zinc-blende ZnS [F$\bar{4}$3m, #216], point defect C$_{Zn}$ | DD-RSH-CAM | shortest C–S bond length, q = -2: 1.78 angstrom | C off-site displacement, q = -2: 1.67 angstrom